First-principles data

At the HSE06 level, Ba<sub>2</sub>Cu<sub>3</sub>CmO<sub>6</sub> [No. 123] shows a calculated E<sub>g</sub> (direct) of 2.71 eV. At the HSE06 level, alpha-HgI<sub>2</sub> shows a calculated E<sub>g</sub> (direct) of 2.05 eV, a calculated band-gap energy (incl. SOC) of 1.71 eV and a calculated minimum direct band gap with spin-orbit coupling of 1.71 eV. Experimentally, HgI2 (P42/nmc) has a band gap of 2.1 eV (red tetragonal, 300 K) and a band gap of 2.13 eV (tetragonal, 298 K).